{"compound": "Hf6CuAs2", "space_group": "P-62m", "method": "r²SCAN+SOC", "density of states within about 0.2 eV of the Fermi level [states/eV per atom]": 0.645}
{"compound": "MnCo2", "space_group": "Cmcm", "system": "(001) surface, 5.8 Å film", "method": "DFT-PBEsol", "remark": "doubtful", "density of states within about 0.2 eV of the Fermi level [states/eV per atom]": 1.494, "spin polarisation near the Fermi level [%]": -14.71, "largest spin moment on one atom [μB]": 2.106}
{"compound": "(100)-oriented D022 TaNi3 surface", "space_group": "I4/mmm", "system": "5.4 Å film", "method": "DFT-r2SCAN", "density of states within about 0.2 eV of the Fermi level [states/eV per atom]": 1.070}
{"compound": "Fe4Ni", "space_group": "R-3m", "method": "SOGGA", "density of states within about 0.2 eV of the Fermi level [states/eV per atom]": 1.117, "spin polarisation near the Fermi level [%]": -68.69, "largest spin moment on one atom [μB]": 2.574}
{"compound": "Cu2InSn", "space_group": "Pmmn", "method": "SOGGA", "density of states within about 0.2 eV of the Fermi level [states/eV per atom]": 0.345}
{"compound": "(110)-oriented Mn2Fe3Pd3Ni2 surface", "space_group": "P4mm", "system": "5.7 Å film", "method": "DFT-PBEsol", "remark": "not the ground state", "density of states within about 0.2 eV of the Fermi level [states/eV per atom]": 0.747, "largest spin moment on one atom [μB]": 4.207}
{"compound": "(10-10)-oriented Sc3Ru3Ge2Si surface", "space_group": "P-62m", "system": "17.9 Å film", "method": "vdW-DF2", "density of states within about 0.2 eV of the Fermi level [states/eV per atom]": 0.446}
{"compound": "(11-20)-oriented LaPdGaAl surface", "space_group": "R3m", "system": "8.5 Å film", "method": "DFT-PBEsol", "density of states within about 0.2 eV of the Fermi level [states/eV per atom]": 0.831}
{"compound": "(10-10)-oriented Sc6IrSb2 surface", "space_group": "P-62m", "system": "6.6 Å film", "method": "rMS-RPBEl", "density of states within about 0.2 eV of the Fermi level [states/eV per atom]": 1.055}
{"compound": "TaWO4", "space_group": "Cm", "method": "DFT-r2SCAN", "density of states within about 0.2 eV of the Fermi level [states/eV per atom]": 0.330}
{"compound": "(100)-oriented TaNbSn surface", "space_group": "I4mm", "system": "8.8 Å film", "method": "DFT-r2SCAN", "density of states within about 0.2 eV of the Fermi level [states/eV per atom]": 0.662}
{"compound": "TiTa2Si2", "space_group": "P4/mbm", "method": "r²SCAN+SOC", "density of states within about 0.2 eV of the Fermi level [states/eV per atom]": 0.249}
{"compound": "BaMoF6", "space_group": "R-3", "method": "DFT-r2SCAN", "remark": "doubtful: the run may have ended in a false, metastable or unconverged electronic or spin state", "density of states within about 0.2 eV of the Fermi level [states/eV per atom]": 0.745}
{"compound": "(100)-oriented AuCu8 surface", "space_group": "I4/mmm", "system": "11.6 Å film", "method": "DFT-HSE06", "density of states within about 0.2 eV of the Fermi level [states/eV per atom]": 0.239}
{"compound": "(100)-oriented Nb3MoCN2 surface", "space_group": "Immm", "system": "10.9 Å film", "method": "DFT-PBEsol", "density of states within about 0.2 eV of the Fermi level [states/eV per atom]": 0.413}
{"compound": "(100)-oriented NbMoO4 surface", "space_group": "I-4m2", "system": "4.0 Å film", "method": "DFT-HSE06", "density of states within about 0.2 eV of the Fermi level [states/eV per atom]": 0.355}
{"compound": "(110)-oriented Ta4Ru3Al surface", "space_group": "P4/mmm", "system": "6.3 Å film", "method": "DFT-r2SCAN", "density of states within about 0.2 eV of the Fermi level [states/eV per atom]": 0.620}
{"compound": "(101)-oriented ZrRh5Al4 surface", "space_group": "P4/mmm", "system": "8.7 Å film", "method": "vdW-DF3-opt1", "density of states within about 0.2 eV of the Fermi level [states/eV per atom]": 0.446}
{"compound": "(100)-oriented FeCoGa surface", "space_group": "I4mm", "system": "4.3 Å film", "method": "HSE12s", "density of states within about 0.2 eV of the Fermi level [states/eV per atom]": 0.165, "spin polarisation near the Fermi level [%]": -21.51, "largest spin moment on one atom [μB]": 3.325}
{"compound": "(010)-oriented Zr2TiIr2In3 surface", "space_group": "Amm2", "system": "12.9 Å film", "method": "DFT-PBEsol", "density of states within about 0.2 eV of the Fermi level [states/eV per atom]": 0.609}
{"compound": "AlSnS2", "space_group": "R-3m", "system": "(11-20) surface, 8.6 Å film", "method": "SCAN+rVV10", "density of states within about 0.2 eV of the Fermi level [states/eV per atom]": 0.225}
{"compound": "(110)-oriented tetragonal yttrium disilicide surface", "system": "8.3 Å film", "method": "DFT-PBEsol", "density of states within about 0.2 eV of the Fermi level [states/eV per atom]": 0.442}
{"compound": "(010)-oriented Sr2Ir2CuSi3 surface", "space_group": "Amm2", "system": "10.5 Å film", "method": "r²SCAN+SOC", "density of states within about 0.2 eV of the Fermi level [states/eV per atom]": 0.536}
{"compound": "Hf2CSe", "space_group": "R3m", "method": "DFT-r2SCAN", "density of states within about 0.2 eV of the Fermi level [states/eV per atom]": 0.121}